Simulation summary

ilmenite-type lithium metaarsenate
functional: DFT-HSE06
theoretical band gap: 6.01 eV

Al1 F4 In1 in Imma
functional: an optimally tuned hybrid with spin-orbit coupling
theoretical band gap: 2.70 eV

Ge1 Si7 Ta4 in P3$_2$12
functional: DFT-r2SCAN
theoretical band gap: 0.00 eV

Hf1 O1 Se1 in P2$_1$3
functional: DFT-HSE06
theoretical band gap: 3.40 eV

CsAlTiO4 in F-43m
functional: DD-r²SCANH with spin-orbit coupling
theoretical band gap: 8.09 eV

C1 Ga3 N3 Si1 in Pm
functional: DFT-HSE06
theoretical band gap: 3.85 eV

Bi1 Li1 Te2 in R-3m
functional: DFT-HSE06
theoretical band gap: 1.60 eV

Ba6 Hf5 Ni1 O18 in R-3m
functional: DFT-HSE06
theoretical band gap: 3.10 eV

Li1 N6 Na1 in Pnma
functional: r²SCAN+rVV10
theoretical band gap: 4.19 eV

Ba4 C3 Ca2 N8 O12 Si6 in P-1
functional: PBE0
theoretical band gap: 5.67 eV

Al1 Be2 Cu1 Te4 in I-42m
functional: DD-RSH-CAM with spin-orbit coupling
theoretical band gap: 2.34 eV

CH$_2$B$_3$N$_3$ in Pmm2
functional: r²SCAN+rVV10
theoretical band gap: 4.89 eV